First-principles data

crystal  system  functional  remark  29Si isotropic hyperfine interaction at the main spin-bearing atom, charge state 0 [MHz]
SiO2 on Si(110) (model 2)  Si dangling bond (backed by three Si, a centre of the Pb family) near the interface, 1.2 Å into the Si from interface 1  HSE  one site in one model; this method missed its lab check  -227.4